Calculated properties

| crystal | space group | system | functional | result |
|---|---|---|---|---|
| rhombohedral LuCu6Ta7O22 | No. 148 | - | r2SCAN | net moment 0.00 μB/atom |
| cubic Mg3SiN | No. 221 | (100) face | PBEsol | surface energy 0.97 J/m2 |